DFT results

compound, symmetry, method, remark, energy relative to the composition-weighted average of PbO and MgO in their P4/nmm forms [meV per atom]
PbMgO2, #99, rev-vdW-DF2, doubtful: the cell and its end members may not have kept one structure, 61.65